formula & case & functional & remark & result \\
\hline
hydroxylated α-cristobalite SiO₂(101) with 4.9 single silanols per nm² & reaction O-SiHCl2* + NH3 → O-SiHCl(NH2)* + HCl (co-reactant's ligand exchange; following O-H* + SiHCl3 → O-SiHCl2* + HCl; the grafted Si is bonded to one O of the surface), 1.63 nm² cell & r2SCAN+rVV10 & - & ZPE contribution to the surface reaction barrier Ea, referenced to the adsorbed reactant 0.00 eV; difference in zero-point energy between the transition state and the separated reactants 0.15 eV; ZPE shift of the initial-state adsorption energy (before reaction) 0.15 eV; change in the reaction energy on including ZPE, for separated reactants going to separated products -0.06 eV \\
Co cluster with 6 atoms on Al(111) & lowest flat-lying form & r2SCAN+rVV10 & - & min. d(Co–Co), intracluster 2.35 Å; closest contact with a surface Al atom 2.35 Å; net Hirshfeld spin moment of the cluster 9.8 μ_B; adhesion energy from a single-point free-cluster reference at the supported geometry (positive if bound) 11.55 eV \\
the reaction AlFI2* → AlFI* + I* on Al-terminated Al3Ta(110) & - & r2SCAN+rVV10//rev-vdW-DF2 & this method puts whole depositions too far uphill & ΔEr (each adsorbed species calculated separately) 0.55 eV \\
the gas-phase dissociation GeH(NMe2)2 → GeH(NMe2) + NMe2 & - & r2SCAN-D4//ωB97X-D3(BJ) & not checked against measurements & 0 K bond dissociation energy 1.26 eV \\
amorphous HfO2 with 6.7 OH per nm² & reaction [C4H10O3P]H* + HfCp(NMe2)3 → [C4H10O3P]Hf(C5H5)(NMe2)2* + HNMe2 (HfCp(NMe2)3 = (cyclopentadienyl)tris(dimethylamido)hafnium) at a full inhibitor layer of butylphosphonic acid (bound by BuPO3H2 + OH* → PC4H10O3* + H2O; 3.3 per nm²), 1.19 nm² cell, gas at 10 Pa & transition-state theory on optB88-vdW//r2SCAN+rVV10 & not checked against measurements; from a constrained structure, not a true saddle; one patch of a glass that a learned potential made; the top may be a constrained point on the way into the layer; with estimated vibrations & log₁₀ of the net reaction rate per surface site (s⁻¹) at 150 °C, side reactions ignored 3.1; log₁₀ of the net reaction rate per surface site (s⁻¹) at 250 °C, side reactions ignored 1.2; log₁₀ of the net reaction rate per surface site (s⁻¹) at 350 °C, side reactions ignored -0.2 \\
OH-terminated amorphous Al₂O₃ (7.2 OH nm⁻²) & reaction O-H* + Mo(MeCp)(CO)2(NO) → O-Mo(CO)2(NO)* + MeCpH (Mo(MeCp)(CO)2(NO) = dicarbonyl(methylcyclopentadienyl)(nitrosyl)molybdenum) at a full inhibitor layer of acetylacetone (enol) (bound by Hacac + OH* → C5H7O2* + H2O; 3.6 per nm²), less one molecule per cell,, 1.11 nm² cell & ωB97M-V//r2SCAN+rVV10 & not checked against measurements; one patch of a glass that a learned potential made; the slab has a lower form & transition-state level, with the zero of energy at the separated reactants 1.35 eV; energy barrier with respect to the adsorbed state 2.09 eV; change in transition-state energy on inhibition, inhibited minus uninhibited, most favourable site on each surface 0.73 eV; reaction energy before product desorption, relative to the separated reactants 0.77 eV; ΔE_rxn (separated reactants → separated products) 1.09 eV \\
amorphous SiC:H dielectric whose H atomic fraction is 42% (represented by Si₄₀C₄₄H₆₀) & reaction Si-Si + HCl → Si-Cl + H-Si of one molecule with one Si-Si bond, at one 2.4 Å bond picked as typical, with the attacked Si bonded to 1 H, 1 C and 2 Si, and the leaving Si to 3 C and 1 Si at angles of 89°, 111° and 119° to the bond & rev-vdW-DF2 on r2SCAN+rVV10 geometries & barely checked against measurements; the glass is a bond-switching model; other bonds change too; probably about 0.2 eV too low, to judge by coupled cluster on molecules; the highest of 2 saddles & transition state energy ETS (referenced to the free gas and pristine glass) 1.34 eV; barrier height from the molecule's lowest-energy configuration adjacent to the bond 1.52 eV \\
InGaZnO₄:Sn (R3m, 11.1% substitution on the Ga site, [Sn] = 1.4×10²¹ cm⁻³) & crystal with Ga and Zn in separate layers, periodic array of neutral dopants, at the undoped r2SCAN lattice, no spin-orbit coupling & DFT-r2SCAN & not checked against measurements & EF − E_CBM 1.296 eV \\
the aqueous cleavage of the Ge-Si bond of GeH(OH)2-SiH3 (a cluster model of SiGe) by HF & 3 further explicit waters, etchant at 1 mol/L, an alternative to the lowest path found, associative path & DLPNO-CCSD(T)/CBS//B3LYP-D4 plus ωB97M-V/SMD solvation & this method missed its lab check; ωB97M-V's barriers for Ge and SiGe are far above those from measured etch rates & overall free-energy barrier ΔG‡ (25 °C, largest climb from the reactants or any earlier minimum) 175.1 kJ/mol \\
the reaction SiHCl3* → SiHCl2* + Cl* on W(110) & - & r2SCAN+rVV10//rev-vdW-DF2 & the same calculation in rev-vdW-DF2 missed its lab check; it probably has a faster way to split; the saddle is mainly another motion than the bond's breaking & intrinsic activation energy of the surface step, from the adsorbed reactant 0.07 eV; energy of the activated complex relative to the reactant in the gas phase -0.65 eV \\
the gas-phase ion-pair formation e⁻ + CdI → Cd⁺ + I⁻ + e⁻ & - & ωB97M-V//ωB97X-D3(BJ) & not checked against measurements & thermochemical threshold at 0 K 6.86 eV \\
Ti on W's site beside an adatom of H in free-standing monolayer 2H-WSe2 & - & rev-vdW-DF2 & the same atoms are lower as another defect; not checked against measurements & formation energy when neutral (from hcp Ti, H2 gas and bcc W) -0.17 eV \\